Formula & Space group & Functional & net spin moment [μB/atom] \\
\hline
LiCsF2 & C2/c & HSE06 & 0.00 \\